Calculated properties

GGA-PBE predicts that SrSc2O4 (strontium scandate) (space group Cmcm) has a ΔHf of -3.3 eV/atom.